Calculated properties

HSE06 gives F on O's site next to a vacancy of Si in ZrSiO4 (space group I41/amd) (charge 0, spin 1/2, about Cs symmetry, nucleus: Si with 4 O at 1.62 to 1.63 Å, 3.38 Å from the atom with the most spin) (remark: the isotropic part lacks core polarization) a Fermi-contact hyperfine coupling a for silicon-29 of 0.19 MHz and an anisotropic ²⁹Si hyperfine constant b (A∥ = a + 2b) of -0.38 MHz.
r2SCAN predicts that a defect pair of oxygen-site sulfur and a hydrogen interstitial defect in β-Ga2O3 (space group No. 12) (at the O site with 3 Ga neighbors (average distance 1.91 Å), spin moment 0 μB in the +3 charge state and 1 μB in the +2 charge state) (remark: one charge is never the lowest (negative U); the pair isn't bound at some charges; one vibration describes it poorly; from an extrapolated curve; such values missed their lab check) has a dimensionless Huang–Rhys coupling constant S for the defect relaxing in charge state +3 from its charge +2 geometry of 32 and a dimensionless Huang–Rhys coupling constant S for the defect relaxing in charge state +2 from its charge +3 geometry of 66.
rev-vdW-DF2 gives COOH* on CO-precovered Ir(111), 7.8 CO nm⁻² (periodic surface cell of 1.03 square nanometres) (remark: the layer rearranges into a higher form than its reference, and a lower one may exist) a shortest adsorbate-to-substrate O–Ir bond distance of 2.13 angstrom, a shortest adsorbate-to-substrate C–Ir bond distance of 2.01 angstrom, a max. O-C bond length (adsorbate) of 1.32 angstrom and a d(O–H) in the adsorbate of 0.98 angstrom.
HSE06 gives Sc on Mg's site in MgO (space group Fm-3m) (charge 0, spin 1/2, about D4h symmetry, nucleus: Sc with 6 O at 2.14 to 2.21 Å, part of the defect and with the most spin) an atomic spin population (Voronoi partitioning) of 0.752 electrons, a net s-electron spin within the atom's projector augmented-wave sphere of 0.006 electrons, a site-projected net spin of p character (PAW sphere) of 0.007 electrons and a d-orbital spin population in the atom's PAW sphere of 0.753 electrons.
r²SCAN with HSE06 band edges predicts that an aluminum interstitial defect in polar orthorhombic HfO2 (space group No. 29) (remark: a lower state may be missing; a further charge may be stable) has a lowest stable charge state of -3 e.
r²SCAN ΔSCF on r²SCAN+rVV10 geometries predicts that an N atom (in C5H9N2, which has no bond to the surface; bonded to 3 C; one of 2 alike) of reacted 1,3-dimethylimidazol-2-ylidene (turned into C5H9N2 (with H from the slab, with no bond to the surface)) on amorphous SiO2 (OSiMe3: 2.1 nm⁻², OH: 2.1 nm⁻²) (adsorption density 0.69 nm⁻²) (remark: not checked against measurements; one small patch, and a learned potential made the glass; the surface is metastable, as it has a lower form; other products may be lower) has a N 1s binding energy shift with respect to the N atom bonded to 3 C in IMe vapour of 1.33 eV, an initial-state part of the N 1s shift (relative to N bonded to 3 C in gaseous IMe) of 2.13 eV and a final-state (screening) part of the N 1s shift (relative to N bonded to 3 C in gaseous IMe) of -0.80 eV.
r²SCAN on HSE06 geometries predicts that a defect pair of aluminum-site carbon and aluminum-site zinc in alpha-Al2O3 (space group No. 167) (charge -1, spin 1/2, about C1 symmetry, nucleus: O with 1 C at 1.36 Å, 1 Zn at 2.02 Å and 2 Al at 2.06 to 2.15 Å, 1.36 Å from the atom with the most spin) (remark: in a test radical the isotropic part was over 25% off the all-electron value) has a ¹⁷O Fermi contact term of -23.8 MHz and a ¹⁷O anisotropic hfi parameter (A∥ − a)/2 of -14.3 MHz.
HSE06 on r²SCAN geometries gives an O atom (bonded to 1 In, 1 Ga and 1 Zn; 1.82 Å from the defect) at an O vacancy (charge +2; the missing O was bonded to 3 In and 1 Ga; nearest metals Ga at 2.0 Å, In at 2.3 Å, In at 2.4 Å, In at 2.9 Å and In at 3.5 Å) in amorphous InGaZnO_x (In/Ga/Zn molar ratio 10/1/1) (remark: such values missed their lab check; a learned potential made the glass; includes a lasting rearrangement of the glass) a ¹⁷O QCC (C_Q) of 4.35 MHz.
r2SCAN predicts that interstitial argon (Ar_i) diffusion in Ti5Si3 (space group No. 193) (Ar at the maximum of the energy profile for [001] diffusion, neighboring 3 Ti) has a QTAIM atomic charge q(Ar) of -0.41 e and a V_Bader(Ar) of 16.1 Å^3.
r²SCAN+rVV10 predicts that an F atom (bonded to Sn of the surface) of reacted MoF6 (split into F5Mo (on O and Sn) and F (on Sn)) on bare SnO2 rutile (110) surface (adsorption density 0.78 nm⁻²) (remark: other products may be lower) has an adsorbate–substrate bond distance d(F–Sn) of 1.93 angstrom and a perpendicular height above the outermost heavy atom of the adsorbate-free substrate of 0.5 angstrom.
LDA predicts that a bilayer of GaSe-type Ga2SeTe (Te-Ga-Ga-Se from the bottom) on SnSe2 in AbC AbbA stacking (bottom-up stacking notation, uppercase anions, strained into a commensurate 1×1 cell) (remark: not checked against measurements; rough, as the gap is nearly or fully closed) has a valence band edge referenced to the upper vacuum level of -5.323 eV and a conduction band minimum relative to the top vacuum level of -5.338 eV.
RPBE//r²SCAN+rVV10 predicts that the reaction Et* → CH2=CH2* + H* (ligand's decomposition on a metal; following C2H6 → Et* + H) on clean Rh(111) (0.99 nm² simulation cell) (remark: not checked against measurements; its electronic state is in doubt; r2SCAN+rVV10's magnetism here may be an artefact) has a reaction energy ΔE of -0.09 eV and an energy of reaction to the product, lowest-energy site found of -0.19 eV.
r²SCAN+rVV10 gives an unsupported (01-11)-oriented slab of 6 cation layers from the P-3m1 hexagonal polymorph of La2O3 (indexed with a = 3.9 Å, b = 3.9 Å, c = 6.1 Å, (2×1) slab, each surface with 8 adsorbed H2O per 55 Å²) (remark: not checked against measurements) a cation Bader charge averaged over cation layer 1 on both sides (layer 1 = outermost) of 2.16 e, a cation Bader charge averaged over cation layer 2 on both sides (layer 1 = outermost) of 2.10 e and a cation Bader charge averaged over cation layer 3 on both sides (layer 1 = outermost) of 2.09 e.
HSE06 on r²SCAN geometries predicts that an In atom (neighbours O at 2.08, 2.12, 2.13, 2.15, 2.22 and 2.25 Å; nearest metal Ga at 2.93 Å; 6.33 Å from the defect) at an O vacancy holding one H (charge 0; as H on metal; the missing O was bonded to 1 In and 2 Ga; nearest metals Ga at 1.8 Å, Ga at 2.2 Å, In at 2.4 Å, In at 3.2 Å and In at 3.7 Å) in a-InGaZnO4 (cooling rate 3 K/ps) (remark: not checked against measurements; a learned potential made the glass; it may ionize in a larger cell; this method's Ga and In couplings were 30 to 70% too small in two measured radicals; the isotropic part lacks core polarization; this form is never the stable one in HSE06) has an a_iso(¹¹⁵In) of 135 MHz, a ¹¹⁵In hyperfine coupling tensor principal component (smallest in magnitude) of 133 MHz, a second-strongest principal hyperfine coupling to the indium-115 nucleus of 134 MHz and an A_max(¹¹⁵In) (hyperfine principal value of largest magnitude) of 138 MHz.
r2SCAN gives Ce-substituted HfO2 with the tetragonal P42/nmc structure and an Ce cation fraction of 12.5% (epitaxial constraint: polar phase (001), biaxial strain -2%, orientation of lowest energy for this phase, 1 SQS, Hf28Ce4O64) (remark: the same calculation in r2SCAN+rVV10 missed its lab check; the tetragonal cell is distorted, and is tetragonal only on average; the cell is held, and may deform if free) a mean static dielectric constant at fixed strain of 29.7, a static εr normal to the film (constant strain, C4 axis along the film normal) of 20.4, a lowest principal static κ at fixed strain of 20.3, a middle eigenvalue of the static dielectric tensor at fixed strain of 32.2 and a largest principal low-frequency dielectric constant, clamped (fixed strain) of 36.5.
CCSD(T)//ωB97X-D3(BJ) gives the gas-phase dissociation HfCp(NH2)2 → HfCp(NH2) + NH2 (remark: not checked against measurements) a bond dissociation energy at 0 K of 4.38 eV.
HSE06 on r²SCAN geometries predicts that an H atom (of a hydroxyl; nearest O at 0.987 and 1.87 Å; its O has Ga at 2.03 Å (which has 3 O), Ga at 2.05 Å (5 O), Ga at 2.18 Å (5 O)) at interstitial H (charge -1; as a hydroxyl; nearest metals Ga at 2.5 Å, Ga at 2.5 Å, Ga at 2.6 Å, Ga at 2.6 Å and Ga at 3.0 Å) in non-crystalline In-Ga oxide of metal composition In:Ga = 1:5 (remark: such values missed their lab check, which had only other elements; a learned potential made the glass; metals trap two of the electrons, and in HSE06 such forms are almost never as stable as charge +1) has a ²H quadrupole coupling constant C_Q of 0.230 MHz and an electric field gradient asymmetry parameter of 0.02.
r²SCAN-D4//ωB97X-D3(BJ) predicts that the gas-phase formation of TaH2(CH3)3 and SiH3Cl from TaH(CH3)3Cl and SiH4 via ligand exchange (remark: not checked against measurements) has a 298 K reaction enthalpy of 96.1 kJ/mol.
PBEsol on HSE06 geometries predicts that a defect pair of nitrogen-site oxygen and aluminum-site titanium in AlN (charge -1, spin 3/2, about C1 symmetry, nucleus: O with 3 Al at 1.80 to 1.91 Å and 1 Ti at 2.16 Å, part of the defect, 2.16 Å from the atom with the most spin) has a ¹⁷O Fermi contact term of -17.8 MHz, a ¹⁷O anisotropic hfi parameter (A∥ − a)/2 of 2.21 MHz, a CQ(¹⁷O) of 1.28 MHz and an atomic spin population (Voronoi partitioning) of 0.130 electrons.
PBEsol predicts that a supported Sn_5 cluster on a single layer of MoTe2 (most stable cluster geometry obtained, surface reaction not included) (remark: the same calculation in r2SCAN+rVV10 missed its lab check) has a binding energy per atom relative to isolated adatoms (positive = bound) of 1.56 eV, a reaction energy for cluster(N) → cluster(N−1) + isolated adatom, all adsorbed of 2.07 eV and an E_frag (3 + 2 atoms, fragments adsorbed) of 2.25 eV.
HSE06 on r²SCAN geometries gives a recoiling N atom in GaN (space group P63mc) (wurtzite structure, bonded to 4 Ga, 192-atom cell at 0 K, kicked along [0.11 0.08 -0.19 -1], 10° from pointing at a bonded neighbour, on a line that passes 0.3 Å from the Ga atom 1.9 Å ahead, one trajectory after a recoil of 32.6 eV) (remark: not checked against measurements) a trajectory's peak potential energy above that of the defect-free crystal of 26.34 eV.
PBEsol gives a 3-atom Mn cluster on bare wurtzite ZnO(10-10) (unreacted with the surface) (remark: the same calculation in r2SCAN+rVV10 missed its lab check; rests on an intact structure that is metastable against reacting with the surface) an energy of the non-flat (heaped or upright) geometry referenced to the flat-lying geometry of -0.08 eV.
r²SCAN+rVV10//rev-vdW-DF2 predicts that Al(CH3)3 adsorbed on Al/Sc-terminated Al3Sc(111) precovered with 2.5 Me-amd per nm² (2.03 nm² cell, Me-amd: N,N'-dimethylacetamidinate) (remark: the same calculation in rev-vdW-DF2 missed its lab check on clean surfaces; the layer rearranges into a higher form than its reference, and a lower one may exist) has an adsorption energy (negative values indicate binding) of -1.08 eV.
r2SCAN gives S at the Σ9 (114)[1-10] symmetric tilt grain boundary in bcc W (1.17 solute atoms per nm²) (remark: this method missed its lab check) a strongest-binding-site segregation energy, relative to the most stable site in bulk W (negative if bound) of -3.71 eV.
LAK on r²SCAN geometries predicts that an O atom (bonded to 1 Ga and 2 Zn; 2.56 Å from the defect) at an O vacancy holding one H (charge -1; as H on metal; the missing O was bonded to 2 Ga and 1 Zn; nearest metals Ga at 1.7 Å, Zn at 1.9 Å, Ga at 2.5 Å, Zn at 3.2 Å and Ga at 3.3 Å) in amorphous In-Ga-Zn oxide (In:Ga:Zn = 1:3:6) (remark: such values missed their lab check; a learned potential made the glass; it may ionize in a larger cell; metals trap two of the electrons, and in HSE06 such forms are almost never as stable as charge +1; the sign means little, as η is near 1) has a ¹⁷O QCC (C_Q) of -2.95 MHz.
HSE06//r²SCAN+rVV10 gives a single Au adatom on a MoSe2 monolayer (remark: the same calculation in r2SCAN+rVV10 missed its lab check on barriers) a hopping barrier along the easiest diffusion direction of 0.014 eV.
ωB97X-D3(BJ) gives the gas-phase protolysis Ni(dmap)2 + N2H4 → Ni(NH2NH)(dmap) + Hdmap (Hdmap: 1-dimethylamino-2-propanol, dmap: 1-dimethylamino-2-propoxide) (remark: spin-contaminated) a S(TS) − S(separated reactants) at 298 K and 1 bar on the singlet spin surface of -160.5 J/(mol K) and a ΔE_ZPE (singlet TS minus separated reactants) of -8.1 kJ/mol.
rev-vdW-DF2 predicts that an ordered monolayer of the aminosilane C15H36N2Si (O-H* + R-SiMe2(NMe2) → O-SiMe2R* + HNMe2, R = 11-aminoundecyl) on 4H-SiC(0001), with one OH on each top Si atom (3.05 molecules per nm², 1 per cell) (remark: this kind of calculation missed its lab check; on the hexagonally stacked one of this polytype's two terraces) has a SAM thickness (uncoated surface's top atom to molecules' top atom, H atoms excluded) of 11.9 angstrom.
r²SCAN+rVV10 predicts that a shorted capacitor of polar (Pca21) Hf0.5Zr0.5O2 (001) between Ta-ended TaN(111) electrodes (8 cation planes thick, ordered alloy, rock-salt TaN strained to fit the film, abrupt single-domain model, polarization counted from cubic fluorite, with 1/2 O removed and 1/2 N added for each outermost cation at its top interface, at the top electrode) (remark: this method missed its lab check; an electrode reconstructed; a band edge is near the Fermi level in r2SCAN+rVV10, so carriers may spill into the film; electrons in the film probably pin an interface's barrier; includes any change in the interface's bonding) has a ΔΦB for electrons (P away from electrode − P toward electrode) of 1.18 eV.
RPBE on r²SCAN geometries predicts that one impact of a neutral 75 eV Ar atom on dimerized Si(100) (2×1) with a single Cl chemisorbed on every dimer atom (incident normally, aim point 0.1 Å from the uppermost atom, Cl, path passing Cl 1.9 Å above the top at 0.10 Å and Si at the top at 0.67 Å, slab at 0 K, at the instant the projectile feels the largest force) (remark: not checked against measurements; one trajectory, not a mean) has a potential energy change ΔE_pot from the resting slab and far-off projectile of 38.70 eV.
HSE06 predicts that aluminum-site copper in ordered Ga0.875Al0.125As (space group No. 216) (chemically ordered alloy) (remark: a further charge may be stable; this method missed its lab check) has a most positive stable charge state of 0.00 e and a lowest stable charge state of -2 e.
LAK on r²SCAN geometries predicts that an O atom (bonded to 1 In and 3 Zn at 1.96 to 2.12 Å) in amorphous InGaZnO_x (In/Ga/Zn molar ratio 5/1/6) (pristine, quenched model 5) (remark: such values missed their lab check; a learned potential made the glass) has a ¹⁷O QCC (C_Q) of 2.00 MHz.